DFT results

Q: What does r2SCAN+rVV10 give for an unsupported 5-cation-layer ZrO2 (111) slab cleaved from the monoclinic P21/c phase (adsorbate density 4 H2O/49 Å² on each face) (remark: not checked against measurements; sensitive to the arrangement of H; the k-mesh can miss a band edge)?
A: The electron affinity E_vac − EC (bulk EC, avg. of both faces) is 2.26 eV.

Task: estimate the one-shot HSE06 on r2SCAN+rVV10 orbitals and geometries result for a free-standing (010) film of 5 cation layers cut from monoclinic (P21/c) HfO2 (bare) (remark: not checked against measurements; it may have no barrier to the lower form; only metastable; the k-mesh can miss a band edge).
Answer: χ (from bulk CBM, face with higher E_vac) 3.25 eV and χ (bulk CBM, lower-E_vac side) 3.18 eV

Task: estimate the HSE06 on r2SCAN+rVV10 geometries result for a freestanding (100)-oriented nonpolar Pbcn Hf0.5Zr0.5O2 thin film with a thickness of 6 cation layers (clean film at a biaxial strain of -1.5%, Hf planes alternating with Zr planes, indexed to a 4.9 × 5.7 × 5.2 Å bulk cell) (remark: not checked against measurements; it may have no barrier to the lower form; only metastable; the k-mesh can miss a band edge).
Answer: χ (from bulk CBM, face with higher E_vac) 2.73 eV and χ (bulk CBM, lower-E_vac side) 2.25 eV